{"compound": "Cu(C2H5) adsorbed on Al-terminated theta-CuAl2(001)", "method": "optB88-vdW//rev-vdW-DF2", "remark": "the same calculation in rev-vdW-DF2 missed its lab check", "formation energy relative to Cu(s), CH4(g) and H2(g) [eV]": 1.36}
{"compound": "N on O's site in amorphous In-Ga-Zn oxide (In:Ga:Zn = 1:4:1)", "system": "at an O site originally bonded to Ga at 1.82 Å, Ga at 2.03 Å, Ga at 2.18 Å, In at 2.34 Å, Fermi level at the conduction band minimum, against ½N2 and ½O2", "method": "r²SCAN", "remark": "a learned potential made the glass; not checked against measurements, and a related check on crystals missed; one site in one model", "formation energy in charge state +1 [eV]": 6.00, "formation energy in charge state -1 [eV]": 3.55}
{"compound": "CH3C(O)CHC(CH2)O* on Mo(111)", "method": "r2SCAN+rVV10//rev-vdW-DF2", "remark": "the same calculation in rev-vdW-DF2 missed its lab check", "E_form (ref. CH4(g), H2O(g), H2(g)) [eV]": 2.81}
{"compound": "absorbed moisture (a single H2O, molecular or as two -OH groups) in amorphous indium-gallium-zinc oxide with a metal atom ratio of 2:3:1", "system": "at a site beside a void where it rests at charge 0 as two hydroxyls, with O bonded to Ga at 2.03 Å, In at 2.29 Å, In at 2.57 Å, and O bonded to Zn at 2.08 Å, In at 2.16 Å, Ga at 2.28 Å, Fermi level at the conduction band minimum, against water vapour", "method": "DD-PBE0", "remark": "a learned potential made the glass; not checked against measurements, and a related check on crystals missed; without dispersion; one site in one model", "formation energy in charge state 0 [eV]": -0.68}
{"compound": "C adatom on Ir(211) precovered with 3.7 O atoms per nm²", "system": "1.09 nm² cell", "method": "r2SCAN+rVV10//rev-vdW-DF2", "remark": "the same calculation in rev-vdW-DF2 missed its lab check on clean surfaces", "formation energy referenced to gas-phase CH4 and H2 [eV]": 1.85, "adsorption energy relative to that on the clean surface (positive = destabilized) [eV]": 0.57}
{"compound": "Ni(CH3N(CH3)CHCH(CH3)O)(dmap) adsorbed on Si-terminated NiSi2(111)", "system": "dmap: 1-dimethylamino-2-propoxide", "method": "r2SCAN+rVV10//rev-vdW-DF2", "remark": "the same calculation in rev-vdW-DF2 missed its lab check", "energy of formation from Ni(s), CH4(g), H2O(g), NH3(g) and H2(g) [eV]": 7.70}
{"compound": "CCHCHCCHC adsorbed on N-precovered Rh(111) with 4.0 N atoms per nm²", "system": "1.01 nm² cell", "method": "rev-vdW-DF2", "remark": "this method missed its lab check on clean surfaces; the layer rearranges into a higher form than its reference, and a lower one may exist", "formation energy referenced to gas-phase CH4 and H2 [eV]": 7.01, "adsorption energy relative to that on the clean surface (positive = destabilized) [eV]": 0.88}
{"compound": "Al/Rh-terminated RhAl(110) with adsorbed Rh(CH2CHCH2)2", "method": "optB88-vdW//rev-vdW-DF2", "remark": "the same calculation in rev-vdW-DF2 missed its lab check", "formation energy relative to Rh(s), CH4(g) and H2(g) [eV]": 5.08}
{"compound": "SiI3 on the Si-terminated IrSi(011) surface (axes b < a < c)", "method": "rev-vdW-DF2", "remark": "this method missed its lab check; some starts fell apart, so it may be short-lived", "E_form (ref. HI(g), SiH4(g), H2(g)) [eV]": -4.09}
{"compound": "O_i in a-In-Ga-Zn-O (In:Ga:Zn = 3:2:1)", "system": "at a site where it rests at charge 0 as a peroxide ion, with O bonded to Ga at 1.86 Å, In at 2.18 Å, and O bonded to Ga at 2.16 Å, In at 2.17 Å, Fermi level at the conduction band minimum, against ½O2", "method": "HISS", "remark": "a learned potential made the glass; not checked against measurements, and a related check on crystals missed; one site in one model", "formation energy in charge state 0 [eV]": 0.46, "formation energy in charge state -2 [eV]": -1.58}
{"compound": "SiH3SiH2SiH2 adsorbed on Si-terminated CoSi2(111) with 16.1 × 10¹⁴ atoms/cm² of predeposited Si", "system": "1.12 nm² cell", "method": "optB88-vdW//rev-vdW-DF2", "remark": "the same calculation in rev-vdW-DF2 missed its lab check on clean surfaces", "formation energy referenced to gas-phase SiH4 and H2 [eV]": -0.90}
{"compound": "N occupying the oxygen site in amorphous 2:1:2 In-Ga-Zn oxide", "system": "at an O site originally bonded to Ga at 1.82 Å, Ga at 1.85 Å, Zn at 1.98 Å, Fermi level at the conduction band minimum, against ½N2 and ½O2", "method": "r²SCAN", "remark": "a learned potential made the glass; not checked against measurements, and a related check on crystals missed; a single hole may be bound too weakly; one site in one model", "formation energy in charge state 0 [eV]": 4.51}
{"compound": "Al(CH3)3I surface species on an Al3Ti(110) slab with aluminum termination", "method": "optB88-vdW//rev-vdW-DF2", "remark": "the same calculation in rev-vdW-DF2 missed its lab check", "formation energy (reference phases: Al(s), CH4(g), HI(g), H2(g)) [eV]": -0.48}
{"compound": "CCC* on Ni(111)", "method": "RPBE//rev-vdW-DF2", "remark": "the same calculation in rev-vdW-DF2 missed its lab check", "formation energy referenced to gas-phase CH4 and H2 [eV]": 6.31}
{"compound": "NHN adsorbed on Ru(0001)", "method": "r2SCAN+rVV10//rev-vdW-DF2", "remark": "the same calculation in rev-vdW-DF2 missed its lab check", "formation energy referenced to gas-phase NH3 and H2 [eV]": 1.22}
{"compound": "Mo((CH3)3CN) adsorbed on Mo/Si-terminated tetragonal MoSi2(110)", "method": "rev-vdW-DF2", "remark": "this method missed its lab check", "formation energy (reference phases: Mo(s), CH4(g), NH3(g), H2(g)) [eV]": 3.29}
{"compound": "self-trapped holes (a peroxide at charge +2) in amorphous In-Ga-Zn oxide (In:Ga:Zn = 1:3:6)", "system": "on atoms within a few Å of an O site at the top of the valence band, originally bonded to Zn at 1.96 Å, Zn at 1.96 Å, Zn at 2.02 Å, Zn at 2.04 Å, Fermi level at the conduction band minimum, against the perfect film", "method": "r²SCAN", "remark": "a learned potential made the glass; not checked against measurements, and a related check on crystals missed; one site in one model; the holes would rather be in the valence band", "formation energy in charge state +2 [eV]": 2.91}
{"compound": "Ta(CO)3 adsorbed on Al-terminated Al3Ta(110)", "method": "optB88-vdW//rev-vdW-DF2", "remark": "the same calculation in rev-vdW-DF2 missed its lab check", "formation energy (reference phases: Ta(s), CH4(g), H2O(g), H2(g)) [eV]": 4.16}
{"compound": "O_i in a-In-Ga-Zn-O (In:Ga:Zn = 1:3:2)", "system": "at a site where it rests at charge 0 as a peroxide ion, with O bonded to Ga at 1.87 Å, Zn at 2.05 Å, and O bonded to Zn at 2.07 Å, In at 2.14 Å, Fermi level at the conduction band minimum, against ½O2", "method": "HSE", "remark": "a learned potential made the glass; not checked against measurements, and a related check on crystals missed; one site in one model", "formation energy in charge state 0 [eV]": 1.06, "formation energy in charge state -2 [eV]": -1.32}
{"compound": "interstitial oxygen in low-density amorphous InGaZnO4 (4.75 g/cm³)", "system": "at a site where it rests at charge 0 as a peroxide ion, with O bonded to Ga at 1.84 Å, and O bonded to Zn at 1.90 Å, In at 2.18 Å, Fermi level at the conduction band minimum, against ½O2", "method": "r²SCAN", "remark": "a learned potential made the glass; not checked against measurements, and a related check on crystals missed; a single hole may be bound too weakly; one site in one model", "formation energy in charge state -1 [eV]": -0.03}
{"compound": "N on O's site in amorphous In-Zn oxide (In:Zn = 1:3)", "system": "at an O site originally bonded to Zn at 1.92 Å, Zn at 1.96 Å, Zn at 1.99 Å, Zn at 2.02 Å, Fermi level at the conduction band minimum, against ½N2 and ½O2", "method": "HISS", "remark": "a learned potential made the glass; not checked against measurements, and a related check on crystals missed; one site in one model", "formation energy in charge state +1 [eV]": 5.45, "formation energy in charge state -1 [eV]": 4.31}
{"compound": "Ti(C2H5)CpCl2 adsorbed on Al-terminated γ-TiAl(110)", "method": "rev-vdW-DF2", "remark": "this method missed its lab check", "formation energy (reference phases: Ti(s), CH4(g), HCl(g), H2(g)) [eV]": 2.55}
{"compound": "N/Ti-terminated TiN(100) with adsorbed NH2N", "method": "rev-vdW-DF2", "remark": "this method missed its lab check", "formation energy referenced to gas-phase NH3 and H2 [eV]": 1.89}
{"compound": "O-vacancy defect near the interface of an amorphous Al2O3 film on amorphous In3GaZn2O8", "system": "3.2 Å into the amorphous Al2O3 from interface 2, at a site bonded to 3 Al, Fermi level at the VBM of amorphous In3GaZn2O8, against O2 molecules", "method": "r²SCAN", "remark": "one site in one model; a nearby site is lower; a lower state of another sort isn't counted; not converged with the cell's size; a lower structure may be missing; not checked against measurements", "defect formation energy in charge state +2 [eV]": 1.48}
{"compound": "RuH2(PF3)3 adsorbed on Ru/Si-terminated CsCl-type RuSi(110)", "method": "RPBE//rev-vdW-DF2", "remark": "the same calculation in rev-vdW-DF2 missed its lab check", "formation energy (reference phases: Ru(s), HF(g), PH3(g), H2(g)) [eV]": -5.01}
{"compound": "Ta((CH3)3CN)(N(CH3)2)2(NH3) adsorbed on N-terminated ε-TaN(10-11)", "method": "optB88-vdW//rev-vdW-DF2", "remark": "the same calculation in rev-vdW-DF2 missed its lab check", "formation energy (reference phases: Ta(s), CH4(g), NH3(g), H2(g)) [eV]": 0.84}
{"compound": "Co/Si-terminated CoSi(100) with adsorbed SiI2CH2CHCH2", "method": "optB88-vdW//rev-vdW-DF2", "remark": "the same calculation in rev-vdW-DF2 missed its lab check; a pose with a barely broken bond is lower; some starts fell apart, so it may be short-lived", "energy of formation from CH4(g), SiH4(g), HI(g) and H2(g) [eV]": -1.50}
{"compound": "F occupying the oxygen site in amorphous 5:1:3 In-Ga-Zn oxide", "system": "at an O site originally bonded to Ga at 1.79 Å, Zn at 1.88 Å, In at 2.10 Å, Fermi level at the conduction band minimum, against ½F2 and ½O2", "method": "HISS", "remark": "a learned potential made the glass; not checked against measurements; one site in one model", "formation energy in charge state +1 [eV]": -0.93}
{"compound": "interstitial hydrogen near the Si4O5N2/Si(001) heterointerface", "system": "4.3 Å into the amorphous Si4O5N2 from interface 1, bonded to 1 N at charge +1, bonded to 1 Si at charge -1, Fermi level at the VBM of Si, against H2 molecules", "method": "HSE", "remark": "one site in one model; not checked against measurements", "defect formation energy in charge state +1 [eV]": 0.62, "defect formation energy in charge state 0 [eV]": 2.36, "defect formation energy in charge state -1 [eV]": 1.93}
{"compound": "SiCl2I adsorbed on Si/Ti-terminated C54-TiSi2(131) (axes a < b < c)", "method": "r2SCAN+rVV10//rev-vdW-DF2", "remark": "the same calculation in rev-vdW-DF2 missed its lab check", "energy of formation from HCl(g), SiH4(g), HI(g) and H2(g) [eV]": -4.74}
{"compound": "molecule of O2 occupying an interstice in an amorphous oxide of Ga and Zn in the atomic ratio 1:1", "system": "at a site beside a void where it rests at charge 0 as a triplet O2 molecule, with O bonded to no metal, and O bonded to no metal, Fermi level at the conduction band minimum, against O2 gas", "method": "DD-PBE0", "remark": "a learned potential made the glass; not checked against measurements, and a related check on crystals missed; without dispersion; one site in one model", "formation energy in charge state 0 [eV]": 1.11, "formation energy in charge state -1 [eV]": -0.22, "formation energy in charge state -2 [eV]": -1.40}
{"compound": "interstitial O2 molecule in a-InGaZnO of composition In:Ga:Zn = 2:1:3", "system": "at a site beside a void where it rests at charge 0 as a triplet O2 molecule, with O bonded to no metal, and O bonded to Zn at 2.19 Å, Fermi level at the conduction band minimum, against O2 gas", "method": "HSE06 (relaxed in HSE06)", "remark": "a learned potential made the glass; not checked against measurements, and a related check on crystals missed; without dispersion; one site in one model", "formation energy in charge state 0 [eV]": 1.29, "formation energy in charge state -1 [eV]": 0.38, "formation energy in charge state -2 [eV]": -0.14}